Calculated properties

When Ca$_{2}$NbO$_{4}$ (I4/mmm) is calculated with PBEsol+DMFT, the long-time d-shell moment in the paramagnet (maximum over sites) is 0.333 μB, the max. instantaneous d moment is 1.489 μB and the quasiparticle mass renormalization is 1.358.

We ran HSE on CaAg2SnTe4 (I-42m) and found that its theoretical bandgap energy is 1.36 eV.

When Rb$_{2}$CrH$_{5}$ (P4/mmm) is calculated with r²SCAN (remark: not the ground state), the E$_{form}$ is -0.24 eV atom⁻¹.

We ran HSE on Co2PtNiAlSi (I212121) and found that its theoretical bandgap energy is 0.00 eV.

When VAu$_{7}$ (Fm-3m) (cell parameters taken from VRh$_{7}$) is calculated with r2SCAN+rVV10, the magnetization M is 0.44 Bohr magnetons per atom.

When Sr$_{4}$Ir$_{4}$AlSnSi$_{2}$ (I4mm) is calculated with HSE, the N(E) within ~0.4 eV of E$_{F}$ is 0.435 states/eV per atom, the G$_{Hill}$ is 32.23 GPa, the polycrystalline Young's modulus (Hill) is 75.55 GPa, the highest zone-center phonon frequency of the computed cell is 373.1 cm^-1, the energy of mixing ΔE$_{mix}$ (reference states: Sr$_{2}$Ir$_{2}$AlSi and Sr$_{2}$Ir$_{2}$SnSi, both in space group P4mm) is 2.915 meV per atom and the Poisson's ratio (Hill) is 0.172.

We ran GGA-PBEsol on SnGe$_{4}$Se$_{4}$Te (R3m) and found that its lowest zone-centre optic mode frequency (negative when imaginary) is 40.89 cm^-1.

We ran r²SCAN on Li2TlI3 (P-4m2) (at 3 GPa) and found that its relative change in volume ΔV/V$_{0}$ is -12.11 %.

We ran r2SCAN+rVV10 on sudovikovite (PtSe$_{2}$) and found that its N(E) within ~0.4 eV of E$_{F}$ is 0.185 states/eV per atom.

When PtTe$_{3}$ (P4/mmm) is calculated with r²SCAN, the E$_{form}$ is 0.09 eV atom⁻¹.

When KTl$_{2}$AlF$_{6}$ (Fm-3m) is calculated with r²SCAN, the E$_{form}$ is -2.98 eV atom⁻¹.

When Zr$_{3}$Ti$_{2}$Ag (P4/mmm) is calculated with LDA, the theoretical bandgap energy is 0.00 eV.

We ran GGA-PBEsol on Cs$_{3}$AuO (Pm-3m) and found that its longitudinal sound speed in the polycrystalline material is 2.144 km s⁻¹, its isotropic aggregate V$_{S}$ is 1.124 km s⁻¹ and its Debye temperature from elastic wave velocities is 111.7 K.

We ran r²SCAN on TaZr$_{3}$C$_{4}$ (Pm-3m) and found that its E$_{form}$ is -0.99 eV atom⁻¹.

We ran r2SCAN+rVV10 on InGa$_{3}$N$_{3}$Sb (Pm) (remark: doubtful) and found that its N(E) within ~0.2 eV of E$_{F}$ is 0.152 states/eV per atom.

We ran HSE on Ca$_{2}$BeN$_{2}$ (I4/mmm) and found that its theoretical E$_{g}$^dir is 2.099 eV.